{"formula": "4H-SiC", "case": "Fe-on-Si substitution, 4H polytype, hexagonal (h) Si site, neutral, 1e20 defects/cm³", "xc": "r2SCAN + T-matrix and Boltzmann transport", "remark": "this method missed its lab check", "average phonon-defect scattering rate at 2 THz due to force-constant changes only [ns⁻¹]": 0.040, "average phonon-defect scattering rate at 3 THz due to force-constant changes only [ns⁻¹]": 0.21, "average phonon-defect scattering rate at 4 THz due to force-constant changes only [ns⁻¹]": 0.66, "average phonon-defect scattering rate at 6 THz due to force-constant changes only [ns⁻¹]": 3.5, "average phonon-defect scattering rate at 8 THz due to force-constant changes only [ns⁻¹]": 19, "average phonon-defect scattering rate at 12 THz due to force-constant changes only [ns⁻¹]": 34}
{"formula": "diamond (C)", "case": "Te substitutional, charge -1, 1 unpaired electron, Te relaxed off the site, no free-carrier scattering, 1e20 defects/cm³", "xc": "r2SCAN + T-matrix and Boltzmann transport", "remark": "this method missed its lab check on dopants that give free carriers; leaves out scattering by the defect's spin or reorientation", "average phonon-defect scattering rate at 4 THz due to force-constant changes only [ns⁻¹]": 0.43, "average phonon-defect scattering rate at 6 THz due to force-constant changes only [ns⁻¹]": 2.5, "average phonon-defect scattering rate at 8 THz due to force-constant changes only [ns⁻¹]": 11, "average phonon-defect scattering rate at 12 THz due to force-constant changes only [ns⁻¹]": 190, "average phonon-defect scattering rate at 16 THz due to force-constant changes only [ns⁻¹]": 180, "average phonon-defect scattering rate at 24 THz due to force-constant changes only [ns⁻¹]": 180}
{"formula": "α-Ga2O3", "sg": "R-3c", "case": "P-on-Ga substitution, neutral, 1e20 defects/cm³", "xc": "PBEsol (partly with r2SCAN force constants) + T-matrix and Boltzmann transport", "remark": "the same calculation in r2SCAN missed its lab check", "average phonon-defect scattering rate at 1.5 THz due to force-constant changes only [ns⁻¹]": 1.5, "average phonon-defect scattering rate at 2 THz due to force-constant changes only [ns⁻¹]": 5.6, "average phonon-defect scattering rate at 3 THz due to force-constant changes only [ns⁻¹]": 75, "average phonon-defect scattering rate at 4 THz due to force-constant changes only [ns⁻¹]": 84, "average phonon-defect scattering rate at 6 THz due to force-constant changes only [ns⁻¹]": 94, "average phonon-defect scattering rate at 8 THz due to force-constant changes only [ns⁻¹]": 100}